When the P_{Si} defect in Si4GeC3 in P-43m (dopant: P, 6.25%) is calculated with PBE, the density of electronic states g(E) within roughly 0.4 eV on either side of the Fermi level is 0.055 states/eV per atom. When ordered Sn0.5Ge0.1Si0.4 in Cm is calculated with r²SCAN, the density of electronic states g(E) within roughly 0.4 eV on either side of the Fermi level is 0.151 states/eV per atom. When the Se_{P} defect (site 5 of 5) in TaWMo3P5 in P3m1 (dopant: Se, 20%) is calculated with r²SCAN, the density of electronic states g(E) within roughly 0.4 eV on either side of the Fermi level is 0.489 states/eV per atom. We ran r²SCAN on P substituting for C in Nb2CSn MAX phase in P63/mmc (1 in 8) and found that its density of electronic states g(E) within roughly 0.4 eV on either side of the Fermi level is 0.481 states/eV per atom.